DFT results

Calculations on a neutral N vacancy (site 6 of 6) in GaAl5N6 (Cm) (36-atom cell, from the pure elements) with MACE-MPA-0+D3(BJ) (machine-learned potential) yield a ΔEf of 5.8 eV.

Calculations on a neutral vacant Ni site (Va_Ni) in C15 CaNi2 (in the calcium-rich limit, using a cell of 24 atoms) with GGA-PBE (remark: doubtful: it includes the strain energy of another functional's geometry) yield a ΔEf of 1.1 eV.

With AM05, we obtain for a neutral Hf self-interstitial (Hf_i) in tetragonal HfZrO4 (P-4m2) (24-site supercell, all Δμ = 0 relative to the elemental phases) (remark: doubtful: it includes the strain energy of another functional's geometry) a ΔEf of 3.1 eV.

With SevenNet-l3i5 (machine-learned potential), we obtain for a neutral Si-on-Ge antisite (site 5 of 5) in SiGe (Imm2) (30-atom cell, Si-rich) a ΔEf of 0.1 eV.

With r²SCAN, we obtain for a neutral vacant N site (Va_N) (next to 4 Al and 2 Sc) in monoclinic Sc4InAl3N8 (C2/m) (48-site supercell, all Δμ = 0 relative to the elemental phases) a ΔEf of 4.1 eV.

Calculations on a neutral vacant Ti site (Va_Ti) in orthorhombic TiWSi4 (F222) (36-site supercell, all Δμ = 0 relative to the elemental phases) with PET-OMAD-S (machine-learned potential) yield a ΔEf of 3.3 eV.

Calculations on a neutral vacant S site (Va_S) in orthorhombic Na2ZnS2 (Ibam) (30-site supercell, all Δμ = 0 relative to the elemental phases) with GGA-PBE yield a ΔEf of 2.9 eV.

With PET-MAD-S 1.6+D3(BJ) (machine-learned potential), we obtain for a neutral Se self-interstitial (Se_i) in trigonal Zn4SSe2Te (P3m1) (32-site supercell, all Δμ = 0 relative to the elemental phases) a ΔEf of 2.2 eV.

Calculations on neutral Li at an interstitial site (Li_i) in trigonal Hf2S2SeTe (P3m1) (24-site supercell, all Δμ = 0 relative to the elemental phases) with rVV10 yield a ΔEf of -1.2 eV.

Calculations on a neutral I vacancy in LiIO3 (P3) (30-atom cell, from the pure elements) with r²SCAN yield a ΔEf of 6.7 eV.

Calculations on a neutral Mo antisite on the W site (Mo_W) in hexagonal WMoO4 (P-6m2) (24-site supercell, all Δμ = 0 relative to the elemental phases) with PBE+D3(BJ) yield a ΔEf of 0.0 eV.

With GGA-PBEsol, we obtain for a neutral vacant Si site (Va_Si) in hexagonal Ta5Si3 (in the tantalum-rich limit, using a cell of 32 atoms) a ΔEf of 2.3 eV.

Calculations on a neutral vacant La site (Va_La) in tetragonal La4InSnGe4 (P4/m) (30-site supercell, all Δμ = 0 relative to the elemental phases) with r2SCAN+SOC (remark: doubtful: it includes the strain energy of another functional's geometry) yield a ΔEf of 3.6 eV.

Calculations on neutral H at an interstitial site (H_i) in β-Ge3N4 (in the nitrogen-rich limit, using a cell of 28 atoms) with PBE+D3(BJ) (remark: doubtful: it includes the strain energy of another functional's geometry) yield a ΔEf of 1.4 eV.

Calculations on a neutral Hf-on-Os antisite in HfOs (R-3m) (under +2% of biaxial strain in the (111) plane, 32-atom cell, Hf-rich) with PET-OMat-S (machine-learned potential) yield a ΔEf of 0.9 eV.

With GGA-PBEsol, we obtain for a neutral Sn antisite on the Co site (Sn_Co) in Heusler TiCo2Sn (32-site supercell, all Δμ = 0 relative to the elemental phases) a ΔEf of 3.6 eV.

Calculations on a neutral O vacancy (site 3 of 3) in Ge3SiO8 (C2/m) (36-atom cell, from the pure elements) with LDA (remark: doubtful: it includes the strain energy of another functional's geometry) yield a ΔEf of 4.9 eV.

Calculations on a neutral Na vacancy (6-fold site) in Na2FeO4 (Cmcm) (28-atom cell, from the pure elements) with r²SCAN (remark: doubtful: it includes the strain energy of another functional's geometry) yield a ΔEf of 4.4 eV.

With r2SCAN+rVV10, we obtain for a neutral vacant Si site (Va_Si) in monoclinic LuScSi2O7 (C2) (33-site supercell, all Δμ = 0 relative to the elemental phases) (remark: doubtful: it includes the strain energy of another functional's geometry) a ΔEf of 15.8 eV.

Calculations on a neutral vacant W site (Va_W) in hexagonal NbWS4 (P-6m2) (24-site supercell, all Δμ = 0 relative to the elemental phases) with optB88-vdW (remark: doubtful: it includes the strain energy of another functional's geometry) yield a ΔEf of 5.8 eV.

With PBE+D3(BJ), we obtain for a neutral vacant Bi site (Va_Bi) in orthorhombic K2AgBi (Cmcm) (32-site supercell, all Δμ = 0 relative to the elemental phases) (remark: doubtful: it includes the strain energy of another functional's geometry) a ΔEf of 2.6 eV.

Calculations on a neutral Ru vacancy in RuCuAl4 (R-3m) (24-atom cell, from the pure elements) with PET-OMAD-S (machine-learned potential) yield a ΔEf of 1.3 eV.

Calculations on a neutral H interstitial in GeSi2C2Sn (P3m1) (24-atom cell, from the pure elements) with MACE-MPA-0 (machine-learned potential) yield a ΔEf of 0.9 eV.

Calculations on a neutral W vacancy (next to 2 Se, 4 Te and 2 W) in W2Mo2SeTe7 (Pm) (24-atom cell, from the pure elements) with vdW-DF-C09 (remark: doubtful: it includes the strain energy of another functional's geometry) yield a ΔEf of 2.0 eV.